{"formula": "Pd9PtCu2", "sg": "P4/mmm, #123", "xc": "r²SCAN", "volume dependence of the magnetic moment, ∂ln m/∂ln V": 7.05, "bulk modulus B [GPa]": 186}
{"formula": "Mn3B", "sg": "Cmcm, #63", "xc": "r²SCAN", "volume dependence of the magnetic moment, ∂ln m/∂ln V": 1.36, "bulk modulus B [GPa]": 112}
{"formula": "Fe3Co2Pt4", "sg": "C2/m, #12", "xc": "r²SCAN", "volume dependence of the magnetic moment, ∂ln m/∂ln V": 0.36, "bulk modulus B [GPa]": 216}
{"formula": "BaCaAl", "sg": "I4mm, #107", "xc": "r²SCAN", "volume dependence of the magnetic moment, ∂ln m/∂ln V": 0.84, "bulk modulus B [GPa]": 19.6}
{"formula": "TiVCo", "sg": "Cmcm", "xc": "r²SCAN", "volume dependence of the magnetic moment, ∂ln m/∂ln V": 2.26, "bulk modulus B [GPa]": 171}
{"formula": "V3Mo2Al", "sg": "P4/mmm, #123", "xc": "r²SCAN", "volume dependence of the magnetic moment, ∂ln m/∂ln V": 4.86, "bulk modulus B [GPa]": 176}
{"formula": "Ti6RhAl2", "sg": "P-62m, #189", "xc": "r²SCAN", "volume dependence of the magnetic moment, ∂ln m/∂ln V": 4.55, "bulk modulus B [GPa]": 121}
{"formula": "antiperovskite tetramanganese nitride", "sg": "Pm-3m, #221", "xc": "r²SCAN", "volume dependence of the magnetic moment, ∂ln m/∂ln V": 0.61, "bulk modulus B [GPa]": 129}